DFT results

Compound, System, Functional, Remark, Result
reaction C2* → 2 C* on Ru(0001) precovered with 11.8 F per nm², 1.02 nm² cell, harmonic transition-state theory on RPBE//rev-vdW-DF2, "the layer rearranges into a higher form than its reference, and a lower one may exist; the barrier may be too high, as the path starts above the reactants' lowest state", base-10 logarithm of the forward reaction rate constant in s⁻¹ at 200 °C -7.1; base-10 logarithm of the forward reaction rate constant in s⁻¹ at 300 °C -3.6; base-10 logarithm of the forward reaction rate constant in s⁻¹ at 400 °C -1.1
the reaction SiH3Cl* → SiH3* + Cl* on Mo(111), -, harmonic transition-state theory on optB88-vdW//rev-vdW-DF2, the same calculation in rev-vdW-DF2 missed its lab check on barriers; it probably has a faster way to split, "base-10 logarithm of the forward reaction rate constant in s⁻¹ at 200 °C 11.9; base-10 logarithm of the forward reaction rate constant in s⁻¹ at 300 °C 12.0; base-10 logarithm of the forward reaction rate constant in s⁻¹ at 400 °C 12.1; log10 of the site-normalized backward rate constant in s⁻¹ at unit coverages, 300 °C -4.2; log10 of the fraction of gas-phase collisions with the surface that lead to reaction at 300 °C 0.0"
the reaction CCHCHCHCHC* + O* → CCHCHCHCC* + OH* on Ir(111), -, harmonic transition-state theory on rev-vdW-DF2, this method missed its lab check on barriers, "base-10 logarithm of the per-site forward rate constant in s⁻¹ at 200 °C and unit coverages -4.3; base-10 logarithm of the per-site forward rate constant in s⁻¹ at 300 °C and unit coverages -1.1; base-10 logarithm of the per-site forward rate constant in s⁻¹ at 400 °C and unit coverages 1.1; log10 of the site-normalized backward rate constant in s⁻¹ at unit coverages, 300 °C 4.0"
reaction Si(CH3)3(N(C(CH3)(NCH3))(CH3))* → Si(CH3)2(N(C(CH3)(NCH3))(CH3))* + CH3* on Cu(111), -, harmonic transition-state theory on optB88-vdW//rev-vdW-DF2, the same calculation in rev-vdW-DF2 missed its lab check on barriers, "base-10 logarithm of the forward reaction rate constant in s⁻¹ at 200 °C -6.4; base-10 logarithm of the forward reaction rate constant in s⁻¹ at 300 °C -3.3; base-10 logarithm of the forward reaction rate constant in s⁻¹ at 400 °C -1.1; log10 of the site-normalized backward rate constant in s⁻¹ at unit coverages, 300 °C 0.0; log10 of the fraction of gas-phase collisions with the surface that lead to reaction at 300 °C -13.0"